DFT results

With LDA, we obtain for zinc substituting for silver (Zn_Ag) in monoclinic AgNa₂Cl₃ (C2/m) (1 of 5 replaced) (remark: doubtful: the run may have ended in a false, metastable or unconverged electronic or spin state) a net spin moment of the cell of 0.000 μB and a largest spin moment on one atom of 0.000 μB.
With r2SCAN+D3(BJ), we obtain for neutral zinc on the scandium site (Zn_Sc) (4-fold site) in rhombohedral ZnSc₂O₄ (R3m) (28-atom simulation cell) a net spin moment of the cell of 1 μB and a largest spin moment on one atom of 0.120 μB.
With r2SCAN, we obtain for vanadium substituting for titanium (next to 8 Rh and 4 Ti) in tetragonal Rh₂IrTi₃ (P4/mmm) (1 of 12 replaced) (remark: doubtful) a net spin moment of the cell of 2.647 μB.
With r2SCAN+rVV10, we obtain for lead substituting for phosphorus (Pb_P) in tetragonal ZrP₂S₆ (P4₂/m) (1 of 8 replaced) a net spin moment of the cell of 1 μB and a largest spin moment on one atom of 0.360 μB.
Calculations on selenium substituting for chlorine (Se_Cl) in cubic RhTlCs₂Cl₆ (Fm-3m) (1 of 24 replaced) with SOGGA11-X yield a net spin moment of the cell of 1 μB and a largest spin moment on one atom of 0.516 μB.
Calculations on selenium substituting for bromine (Se_Br) in trigonal Sn₃Br₂I₄ (P-3m1) (with 12.5% selenium) with r2SCAN (remark: doubtful: the moment doesn't fit the electron count, so bands are partly filled on this k-mesh) yield a net spin moment of the cell of 0.602 μB and a largest spin moment on one atom of 0.149 μB.
With r2SCAN, we obtain for zinc substituting for chromium (Zn_Cr) in rhombohedral Cr₃InMg₂S₈ (R-3m) (1 of 6 replaced) (remark: not the ground state) a net spin moment of the cell of 14 μB and a largest spin moment on one atom of 2.919 μB.
Calculations on copper substituting for magnesium (Cu_Mg) (next to 1 S and 3 Se) in monoclinic Cd₃Mg₂S₂Se₃ (Cm) (1 of 6 replaced) with PBEsol (remark: doubtful: it relaxed to a cell whose proportions differ from the given one's by over 8%) yield a net spin moment of the cell of 0.321 μB and a largest spin moment on one atom of 0.104 μB.